Simulation summary

According to r2SCAN+rVV10, In$_{2}$HfBr$_{5}$Cl [I4mm] has an electron effective mass m$_{n}$* (density of states) of 1.8 m0, a N$_{c}$ at 300 K of 5.9e+19 cm⁻³, an energy separation between the two lowest conduction bands of 0.07 eV, a hole effective mass m$_{p}$* of 0.92 m0, a m$_{dh}$* of 1.1 m0 and a valence band effective density of states N$_{v}$ at 300 K of 2.9e+19 cm⁻³.
At the DFT-r2SCAN level, LiAgF4 [C2/c] shows an electron effective mass m$_{n}$* (density of states) of 12 m0, a N$_{c}$ at 300 K of 1.1e+21 cm⁻³, an energy separation between the two lowest conduction bands of 0.00 eV, a hole effective mass m$_{p}$* of 3.1 m0, a m$_{dh}$* of 4.5 m0 and a valence band effective density of states N$_{v}$ at 300 K of 2.4e+20 cm⁻³.
According to r2SCAN+U, MgTi$_{23}$O$_{40}$ [Cm] has an electron effective mass m$_{n}$* (density of states) of 14 m0, a N$_{c}$ at 300 K of 1.3e+21 cm⁻³, an E(next same-spin CB) − E(lowest CB) of 0.00 eV, a m$_{dh}$* of 12 m0, a valence band effective density of states N$_{v}$ at 300 K of 1.1e+21 cm⁻³ and a valence-band separation E$_{v1}$ − E$_{v2}$ within the VBM spin channel of 0.00 eV.
According to r2SCAN+rVV10, (H$_{3}$O)$_{4}$(SO$_{4}$)$_{2}$·9H$_{2}$O [Cm] has an electron effective mass m$_{n}$* (density of states) of 0.54 m0, a N$_{c}$ at 300 K of 1e+19 cm⁻³, an energy separation between the two lowest conduction bands of 0.80 eV, a hole effective mass m$_{p}$* of 23 m0, a m$_{dh}$* of 17 m0 and a valence band effective density of states N$_{v}$ at 300 K of 1.8e+21 cm⁻³.
According to r2SCAN+rVV10, C$_{17}$H$_{15}$ClCuN$_{2}$O$_{2}$ [P$\bar{1}$] has an electron effective mass m$_{n}$* (density of states) of 17 m0, a N$_{c}$ at 300 K of 1.7e+21 cm⁻³, an E(next same-spin CB) − E(lowest CB) of 0.28 eV, a hole effective mass m$_{p}$* of 4.0 m0, a m$_{dh}$* of 5.8 m0 and a valence band effective density of states N$_{v}$ at 300 K of 3.5e+20 cm⁻³.
According to r2SCAN+rVV10, ErK3Se6Sm2 [C2/m] has an electron effective mass m$_{n}$* (density of states) of 1.4 m0, a N$_{c}$ at 300 K of 4e+19 cm⁻³, an energy separation between the two lowest conduction bands of 0.37 eV, a hole effective mass m$_{p}$* of 0.71 m0, a m$_{dh}$* of 1.3 m0 and a valence band effective density of states N$_{v}$ at 300 K of 3.8e+19 cm⁻³.
At the DFT-r2SCAN level, Mn$_{3}$S$_{4}$ [P$\bar{1}$] shows an electron effective mass m$_{n}$* (density of states) of 1.2 m0, a N$_{c}$ at 300 K of 3.1e+19 cm⁻³, an E(next same-spin CB) − E(lowest CB) of 0.60 eV, a hole effective mass m$_{p}$* of 1.1 m0, a m$_{dh}$* of 2.2 m0 and a valence band effective density of states N$_{v}$ at 300 K of 8e+19 cm⁻³.
At the DFT-r2SCAN level, BiCuIrO$_{6}$ [Pc] shows an electron effective mass m$_{n}$* (density of states) of 0.93 m0, a N$_{c}$ at 300 K of 2.3e+19 cm⁻³, an E(next same-spin CB) − E(lowest CB) of 0.02 eV, a hole effective mass m$_{p}$* of 3.9 m0, a m$_{dh}$* of 7.8 m0 and a valence band effective density of states N$_{v}$ at 300 K of 5.5e+20 cm⁻³.
According to DFT-r2SCAN, potassium heptafluoroprotactinate(V) (K$_{2}$PaF$_{7}$) [C2/c] has an electron effective mass m$_{n}$* (density of states) of 37 m0, a N$_{c}$ at 300 K of 5.6e+21 cm⁻³, an energy separation between the two lowest conduction bands of 0.00 eV, a hole effective mass m$_{p}$* of 15 m0, a m$_{dh}$* of 17 m0 and a valence band effective density of states N$_{v}$ at 300 K of 1.8e+21 cm⁻³.
According to r2SCAN+rVV10, PdNpBr6 [C2/m] has an electron effective mass m$_{n}$* (density of states) of 6.1 m0, a N$_{c}$ at 300 K of 3.7e+20 cm⁻³, an E(next same-spin CB) − E(lowest CB) of 0.12 eV, a hole effective mass m$_{p}$* of 3.2 m0, a m$_{dh}$* of 7.2 m0 and a valence band effective density of states N$_{v}$ at 300 K of 4.8e+20 cm⁻³.
According to r2SCAN+rVV10, C$_{12}$H$_{7}$Br$_{2}$N [P2$_{1}$] has an electron effective mass m$_{n}$* (density of states) of 7.5 m0, a N$_{c}$ at 300 K of 5.1e+20 cm⁻³, an energy separation between the two lowest conduction bands of 0.00 eV, a hole effective mass m$_{p}$* of 9.2 m0, a m$_{dh}$* of 9.8 m0 and a valence band effective density of states N$_{v}$ at 300 K of 7.7e+20 cm⁻³.
According to DFT-r2SCAN, LaTiNbO$_{6}$ [C2] has an electron effective mass m$_{n}$* (density of states) of 7.7 m0, a N$_{c}$ at 300 K of 5.3e+20 cm⁻³, an energy separation between the two lowest conduction bands of 0.00 eV, a hole effective mass m$_{p}$* of 4.4 m0, a m$_{dh}$* of 5.5 m0 and a valence band effective density of states N$_{v}$ at 300 K of 3.2e+20 cm⁻³.
According to DFT-r2SCAN, α′-calcium borohydride [I$\bar{4}$2d] has an electron effective mass m$_{n}$* (density of states) of 1.4 m0, a N$_{c}$ at 300 K of 4.2e+19 cm⁻³, an energy separation between the two lowest conduction bands of 0.05 eV, a hole effective mass m$_{p}$* of 1.9 m0, a m$_{dh}$* of 2.9 m0 and a valence band effective density of states N$_{v}$ at 300 K of 1.2e+20 cm⁻³.
According to r2SCAN+rVV10, RbTaSBr$_{4}$ [C2] has an electron effective mass m$_{n}$* (density of states) of 1.9 m0, a N$_{c}$ at 300 K of 6.4e+19 cm⁻³, an energy separation between the two lowest conduction bands of 0.53 eV, a hole effective mass m$_{p}$* of 2.6 m0, a m$_{dh}$* of 6.4 m0 and a valence band effective density of states N$_{v}$ at 300 K of 4.1e+20 cm⁻³.
According to DFT-r2SCAN, Ag2Sc2SnS6 [C2/m] has an electron effective mass m$_{n}$* (density of states) of 1.7 m0, a N$_{c}$ at 300 K of 5.7e+19 cm⁻³, an energy separation between the two lowest conduction bands of 1.06 eV, a hole effective mass m$_{p}$* of 0.80 m0, a m$_{dh}$* of 1.4 m0 and a valence band effective density of states N$_{v}$ at 300 K of 4.2e+19 cm⁻³.
At the DFT-r2SCAN level, lithium tantalate (LiTaO$_{3}$) [P4/mbm] shows an electron effective mass m$_{n}$* (density of states) of 1.4 m0, a N$_{c}$ at 300 K of 4.3e+19 cm⁻³, an energy separation between the two lowest conduction bands of 0.00 eV, a hole effective mass m$_{p}$* of 1.8 m0, a m$_{dh}$* of 4.0 m0 and a valence band effective density of states N$_{v}$ at 300 K of 2e+20 cm⁻³.
According to r2SCAN+rVV10, Tl2AgBr3Cl [Amm2] has an electron effective mass m$_{n}$* (density of states) of 5.5 m0, a N$_{c}$ at 300 K of 3.2e+20 cm⁻³, an E(next same-spin CB) − E(lowest CB) of 2.93 eV, a hole effective mass m$_{p}$* of 0.54 m0, a m$_{dh}$* of 0.52 m0 and a valence band effective density of states N$_{v}$ at 300 K of 9.5e+18 cm⁻³.
According to r2SCAN+rVV10, CsK2Bi2Br9 [P321] has an electron effective mass m$_{n}$* (density of states) of 0.66 m0, a N$_{c}$ at 300 K of 1.4e+19 cm⁻³, an energy separation between the two lowest conduction bands of 0.26 eV, a hole effective mass m$_{p}$* of 1.1 m0, a m$_{dh}$* of 2.6 m0 and a valence band effective density of states N$_{v}$ at 300 K of 1.1e+20 cm⁻³.
According to r2SCAN+U, TlBaMoF$_{6}$ [P$\bar{3}$1c] has an electron effective mass m$_{n}$* (density of states) of 0.69 m0, a N$_{c}$ at 300 K of 1.4e+19 cm⁻³, an E(next same-spin CB) − E(lowest CB) of 1.50 eV, an absolute energy difference between the majority- and minority-spin conduction band edges of 0.10 eV, a hole effective mass m$_{p}$* of 4.1 m0 and a m$_{dh}$* of 3.4 m0.
According to r2SCAN+rVV10, Li$_{3}$VS$_{4}$ [P$\bar{4}$3m] has an electron effective mass m$_{n}$* (density of states) of 3.7 m0, a N$_{c}$ at 300 K of 1.8e+20 cm⁻³, an energy separation between the two lowest conduction bands of 0.00 eV, a hole effective mass m$_{p}$* of 1.9 m0, a m$_{dh}$* of 4.5 m0 and a valence band effective density of states N$_{v}$ at 300 K of 2.4e+20 cm⁻³.
According to DFT-r2SCAN, LaP$_{7}$ [P2$_{1}$/c] has an electron effective mass m$_{n}$* (density of states) of 2.0 m0, a N$_{c}$ at 300 K of 7.2e+19 cm⁻³, an energy separation between the two lowest conduction bands of 0.00 eV, a hole effective mass m$_{p}$* of 1.5 m0, a m$_{dh}$* of 3.4 m0 and a valence band effective density of states N$_{v}$ at 300 K of 1.5e+20 cm⁻³.
According to DFT-r2SCAN, Ba$_{2}$Cu(PO$_{4}$)$_{2}$ [C2/m] has an electron effective mass m$_{n}$* (density of states) of 13 m0, a N$_{c}$ at 300 K of 1.2e+21 cm⁻³, an E(next same-spin CB) − E(lowest CB) of 2.70 eV, a hole effective mass m$_{p}$* of 15 m0, a m$_{dh}$* of 11 m0 and a valence band effective density of states N$_{v}$ at 300 K of 9.4e+20 cm⁻³.
According to DFT-r2SCAN, neodymium disilicate (Nd$_{2}$Si$_{2}$O$_{7}$) [P2$_{1}$/c] has an electron effective mass m$_{n}$* (density of states) of 2.9 m0, a N$_{c}$ at 300 K of 1.2e+20 cm⁻³, an energy separation between the two lowest conduction bands of 0.00 eV, a hole effective mass m$_{p}$* of 3.7 m0, a m$_{dh}$* of 3.9 m0 and a valence band effective density of states N$_{v}$ at 300 K of 1.9e+20 cm⁻³.
According to r2SCAN+U, Mg$_{14}$CoMnO$_{16}$ [P4/mmm] has an electron effective mass m$_{n}$* (density of states) of 21 m0, a N$_{c}$ at 300 K of 2.3e+21 cm⁻³, an E(next same-spin CB) − E(lowest CB) of 0.95 eV, a hole effective mass m$_{p}$* of 3.0 m0, a m$_{dh}$* of 5.4 m0 and a valence band effective density of states N$_{v}$ at 300 K of 3.1e+20 cm⁻³.
At the DFT-r2SCAN level, Hf$_{2}$Ni$_{2}$InSb [I$\bar{4}$2d] shows an electron effective mass m$_{n}$* (density of states) of 1.2 m0, a N$_{c}$ at 300 K of 3.4e+19 cm⁻³, an energy separation between the two lowest conduction bands of 0.00 eV, a hole effective mass m$_{p}$* of 0.82 m0, a m$_{dh}$* of 3.0 m0 and a valence band effective density of states N$_{v}$ at 300 K of 1.3e+20 cm⁻³.
At the r2SCAN+U level, Bi$_{2}$MgMnO$_{6}$ [P2$_{1}$/c] shows an electron effective mass m$_{n}$* (density of states) of 1.0 m0, a N$_{c}$ at 300 K of 2.5e+19 cm⁻³, an E(next same-spin CB) − E(lowest CB) of 0.32 eV, a hole effective mass m$_{p}$* of 1.4 m0, a m$_{dh}$* of 1.6 m0 and a valence band effective density of states N$_{v}$ at 300 K of 5.3e+19 cm⁻³.
At the r2SCAN+rVV10 level, Rb2Li2CeSe4 [C2/m] shows an electron effective mass m$_{n}$* (density of states) of 29 m0, a N$_{c}$ at 300 K of 4e+21 cm⁻³, an energy separation between the two lowest conduction bands of 0.00 eV, a hole effective mass m$_{p}$* of 2.5 m0, a m$_{dh}$* of 4.7 m0 and a valence band effective density of states N$_{v}$ at 300 K of 2.6e+20 cm⁻³.
At the DFT-r2SCAN level, Ba$_{6}$AmCl$_{2}$F$_{12}$ [P$\bar{6}$] shows an electron effective mass m$_{n}$* (density of states) of 0.39 m0, a N$_{c}$ at 300 K of 6.1e+18 cm⁻³, an E(next same-spin CB) − E(lowest CB) of 0.51 eV, an absolute energy difference between the majority- and minority-spin conduction band edges of 0.12 eV, a m$_{dh}$* of 21 m0 and a valence band effective density of states N$_{v}$ at 300 K of 2.5e+21 cm⁻³.
According to r2SCAN+U, K3Ti8O17 [Cm] has an electron effective mass m$_{n}$* (density of states) of 5.1 m0, a N$_{c}$ at 300 K of 2.9e+20 cm⁻³, an E(next same-spin CB) − E(lowest CB) of 0.05 eV, an absolute energy difference between the majority- and minority-spin conduction band edges of 0.02 eV, a hole effective mass m$_{p}$* of 18 m0 and a m$_{dh}$* of 7.4 m0.
According to DFT-r2SCAN, Hf2ON2 [P21/c] has an electron effective mass m$_{n}$* (density of states) of 0.76 m0, a N$_{c}$ at 300 K of 1.7e+19 cm⁻³, an energy separation between the two lowest conduction bands of 0.20 eV, a hole effective mass m$_{p}$* of 0.82 m0, a m$_{dh}$* of 0.82 m0 and a valence band effective density of states N$_{v}$ at 300 K of 1.9e+19 cm⁻³.
At the DFT-r2SCAN level, Cs$_{2}$Zr(PO$_{4}$)$_{2}$ [P$\bar{3}$m1] shows an electron effective mass m$_{n}$* (density of states) of 2.3 m0, a N$_{c}$ at 300 K of 8.8e+19 cm⁻³, an energy separation between the two lowest conduction bands of 0.24 eV, a hole effective mass m$_{p}$* of 7.7 m0, a m$_{dh}$* of 23 m0 and a valence band effective density of states N$_{v}$ at 300 K of 2.8e+21 cm⁻³.
According to r2SCAN+U, Ba$_{2}$BiCoO$_{5}$ [Cmc2$_{1}$] has an electron effective mass m$_{n}$* (density of states) of 20 m0, a N$_{c}$ at 300 K of 2.2e+21 cm⁻³, an E(next same-spin CB) − E(lowest CB) of 0.00 eV, a hole effective mass m$_{p}$* of 9.0 m0, a m$_{dh}$* of 10 m0 and a valence band effective density of states N$_{v}$ at 300 K of 8.1e+20 cm⁻³.